We ran MACE-MPA-0 (machine-learned potential) on neutral V<sub>B</sub> in FeIrB (iron iridium boride) in Fdd2 (24-atom cell, chemical potentials of the pure elements) and found that its formation energy is 1.59 eV.
When neutral As<sub>Al</sub> (site 2 of 5) in Al<sub>5</sub>NAs<sub>4</sub> in Cm (50-atom cell, chemical potentials of the pure elements) is calculated with optB86b-vdW (remark: doubtful: it includes the strain energy of another functional's geometry), the formation energy is 2.38 eV.
When a neutral Ta-on-Ir antisite in MgTaIr2 in P4/mmm (32-atom cell, from the pure elements) is calculated with MACE-MPA-0 (machine-learned potential), the formation energy is 1.92 eV.
We ran PET-OMat-S (machine-learned potential) on neutral B<sub>i</sub> in Zr<sub>2</sub>InC (zirconium indium carbide) in R-3m (52-atom cell, chemical potentials of the pure elements) and found that its formation energy is 1.21 eV.
We ran DFT (PBEsol) on neutral Nb<sub>Ta</sub> (site 2 of 3) in Ta<sub>6</sub>NbWC<sub>8</sub> (tantalum niobium tungsten carbide) in Immm (32-atom cell, chemical potentials of the pure elements) (remark: doubtful) and found that its formation energy is 0.02 eV.
We ran PET-OMat-S (machine-learned potential) on neutral V<sub>Te</sub> (5-fold site) in Sn<sub>2</sub>GeTe<sub>4</sub> in P-1 (35-atom cell, chemical potentials of the pure elements) and found that its formation energy is 0.46 eV.
When neutral V<sub>Cu</sub> in Ta-Ru-Cu compound Ta<sub>3</sub>Ru<sub>4</sub>Cu in Pmmm (32-atom cell, chemical potentials of the pure elements) is calculated with HSE06 hybrid DFT (remark: doubtful: it includes the strain energy of another functional's geometry), the formation energy is 1.81 eV.
When a neutral Cu vacancy in Nb2CuZn3 in P63/mmc (36-atom cell, from the pure elements) is calculated with HSE06 hybrid DFT (remark: doubtful: it includes the strain energy of another functional's geometry), the formation energy is 1.65 eV.